DFT results

Q: What does DFT-r2SCAN give for AgLuRaS3 (space group C2/m, #12)?
A: The size of the Lu NMR quadrupolar coupling C_Q is 593 MHz and the frequency of the uppermost Lu NQR line is 121 MHz.

Q: What does DFT-r2SCAN give for CrB-type AlHf?
A: The size of the Al NMR quadrupolar coupling C_Q is 7.26 MHz and the frequency of the uppermost Al NQR line is 2.15 MHz.

Task: estimate the r2SCAN+U+rVV10 result for MnAgNaBr6 (space group P312, #149).
Answer: size of the Br NMR quadrupolar coupling C_Q 220 MHz and frequency of the uppermost Br NQR line 124 MHz

Task: estimate the r2SCAN+rVV10 result for C17H15ClO2S (space group P-1, #2).
Answer: size of the Cl NMR quadrupolar coupling C_Q 69.1 MHz and frequency of the uppermost Cl NQR line 34.6 MHz

Task: estimate the DFT-r2SCAN result for Zn6HfSc (space group Amm2, #38).
Answer: size of the Hf NMR quadrupolar coupling C_Q 1023 MHz and frequency of the uppermost Hf NQR line 218 MHz

Task: estimate the DFT-r2SCAN result for NbNi2Zn (space group P4/mmm).
Answer: size of the Ni NMR quadrupolar coupling C_Q 2.57 MHz, frequency of the uppermost Ni NQR line 1.28 MHz, main component V_zz of the EFG tensor at Zn -0.22 ×10²¹ V/m², asymmetry parameter of the electric field gradient at Zn 0.00, size of the Zn NMR quadrupolar coupling C_Q 0.644 MHz and frequency of the uppermost Zn NQR line 0.193 MHz

Q: What does DFT-r2SCAN give for In4BaGe2 (space group P42/mnm, #136)?
A: The size of the In NMR quadrupolar coupling C_Q is 78.1 MHz, the frequency of the uppermost In NQR line is 13.0 MHz, the main component V_zz of the EFG tensor at Ge is -8.60 ×10²¹ V/m², the asymmetry parameter of the electric field gradient at Ge is 0.02, the size of the Ge NMR quadrupolar coupling C_Q is 40.7 MHz and the frequency of the uppermost Ge NQR line is 6.79 MHz.

Task: estimate the DFT-r2SCAN result for IrAlLaO6 (space group P-31c, #163).
Answer: size of the Al NMR quadrupolar coupling C_Q 0.805 MHz, frequency of the uppermost Al NQR line 0.237 MHz, main component V_zz of the EFG tensor at O 7.29 ×10²¹ V/m², asymmetry parameter of the electric field gradient at O 0.18, size of the O NMR quadrupolar coupling C_Q 4.52 MHz and frequency of the uppermost O NQR line 1.35 MHz